DFT results

At the GGA-PBEsol level, RbKI2O6 in Pm shows a volume of 18 Å³/atom.
At the SOGGA11 level, TaRu2Ti in Fm-3m, no. 225 shows a volume of 15 Å³/atom.
At the PET-OMat-S (machine-learned potential) level, BAl3P3As in Pmm2, no. 25 shows a bulk modulus of 90 GPa.
At the r²SCAN level, CrMo2Ir6Zn3 in Cmmm, no. 65 (remark: without LO-TO splitting) shows a highest zone-center phonon of 262 cm-1.